formula & system & theory & remark & molecular adsorption energy (negative if bound) [eV] \\
\hline
bare W(110) & MoO2Cl2 adsorbed on a full inhibitor layer of aniline (bound by aniline → C6H6N* + ½ H2; 2.0 per nm²), less one molecule per cell,, 1.48 nm² cell & r2SCAN+rVV10 & not checked against measurements & -4.99 \\
bare Ru(0001) surface & bis(2,4-dimethylpentadienyl)ruthenium adsorbed on a full inhibitor layer of aniline (bound by aniline → C6H6N* + ½ H2; 1.9 per nm²), 1.57 nm² periodic slab model & rev-vdW-DF2//r2SCAN+rVV10 & not checked against measurements & -0.91 \\
amorphous SiO$_{2}$ with 4.1 OH/nm² & RuO4 adsorbed on a full inhibitor layer of methanesulfonic acid (bound by MeSO3H + OH* → CH3SO3* + H2O; 3.4 per nm²), less one molecule per cell,, 1.45 nm² periodic slab model & ωB97M-V//r2SCAN+rVV10 & not checked against measurements; one patch of a glass that a learned potential made; the slab has a lower form & -0.58 \\
a-Si$_{3}$N$_{4}$ with an areal density of 4.3 per nm² for NH$_{2}$ and 4.3 per nm² for NH & butanal adsorbed, 1.16 nm² periodic slab model & HSE06-D3(BJ)//r2SCAN+rVV10 & not checked against measurements; one patch of a glass that a learned potential made; the slab has a lower form & -0.74 \\